DFT results

compound, space group, functional, result
KZn4Sb3O12, R3, GW (G₀W₀@r2SCAN), calculated band gap Eg 4.27 eV
Bi2VSe4, C2/m, r2SCAN+rVV10, convex hull distance ΔE_hull 39 meV atom⁻¹; crystal binding energy relative to isolated atoms 3.57 eV atom⁻¹; crystal density 7.16 g/cm³; formation energy per atom including spin-orbit coupling -0.525 eV atom⁻¹
AgNO2 (silver nitrite), Imm2, r2SCAN+rVV10, electron effective mass 1.90 m_0
CaNiBi2, P4/nmm, r2SCAN+rVV10, absorptive part of the interband relative permittivity at 3 eV 5.4; absorptive part of the interband relative permittivity at 5 eV 8.5
RhPd2Pt, P4/mmm, DFT-r2SCAN, volume-normalized absorption cross section of a small nanosphere in water (400–700 nm) 11 μm²/μm³; volume-normalized absorption cross section of a small nanosphere in water (700–1350 nm) 2.4 μm²/μm³
TaNb2Se4, C2/m, DFT-r2SCAN, Ta 5d orbital occupancy per atom 4.0; barycentre of the filled part of the Ta 5d band referenced to the Fermi energy -3.00 eV; Nb 4d orbital occupancy per atom 4.2; barycentre of the filled part of the Nb 4d band referenced to the Fermi energy -2.68 eV; Se 4p orbital occupancy per atom 4.4; barycentre of the filled part of the Se 4p band referenced to the Fermi energy -4.30 eV
LiCuUTe3, P21/m, r2SCAN+rVV10, Fermi-level density of states g(EF) in the presence of SOC 0.25 per eV per atom
C16H36I8N4O4Pb3, P-1, r2SCAN+rVV10, DOS effective mass m*_DOS (holes) 3.6 m_0; effective density of states in the valence band at 300 K 1.7e+20 per cm³; valence-band separation Ev1 − Ev2 0.04 eV